First-principles data

(111) cleavage through a layer of substitutional W on Co sites in CoSi2 [Fm-3m] (CaF2-type structure, W areal density 2.05 nm⁻² or 1 per 4 in-plane primitive cells, neutral supercell, cut between layers spaced 1.53 Å, Si outermost on both faces) was studied in r2SCAN meta-GGA (remark: not checked against measurements), where its change in relaxed cleavage energy per tungsten atom (energy of segregation from the crystal to the cleaved surface, negative means embrittlement) equals -0.90 eV, its relative change in relaxed work of separation with respect to the pure crystal equals -8.8 % and its Griffith work of fracture after relaxation (both fracture surfaces together) equals 3.06 J m⁻².